Computed values

formula  symmetry  system  theory  remark  result  expt.
vanadium metal (V)  Im-3m  -  DFT (PBEsol)  -  K<sub>0</sub> 197 GPa  bulk modulus = 162 GPa
TiMnN  I-4m2  -  DFT (PBE)  -  mass per unit volume 5.556 g/cc; mean NN distance 2.006 Å; lattice parameter a 4.069 Å; unit cell dimension c 8.432 Å; mean Ti-site bond distance (CN = 3) 2.020 Å  -
Hf<sub>3</sub>SnO<sub>8</sub>  Pmm2  -  DFT (PBEsol)  doubtful  orientationally averaged effective hole mass (harmonic average) 1.469 m_e  -
SrEuTi<sub>2</sub>O<sub>6</sub>  Fm-3m  -  PET-OMat-S (machine-learned potential)  -  V/N 12.2 Å^3/atom  -
ordered InP<sub>0.25</sub>As<sub>0.75</sub>  R3m  +2.4% uniaxial deformation along [11-20]  DFT (PBEsol)  -  strain energy 3.520 meV per atom; uniaxial stress (tension positive) 1.719 GPa  -
ordered Ge<sub>0.2</sub>Si<sub>0.8</sub>C  Cm  at a pressure of 4 GPa  HSE06@PBE  -  calculated lowest direct band-gap energy E<sub>dir</sub> 2.931 eV  -
Ge<sub>3</sub>P<sub>4</sub>  Fd-3m  -  PET-OMAD-S (machine-learned potential)  -  V/N 19.0 Å^3/atom  -
W2Mo2S7Se  -  sheet, +2% biaxial strain in its plane  HSE06 hybrid DFT  doubtful  E<sub>vac</sub> − E<sub>CBM</sub> 4.18 eV  -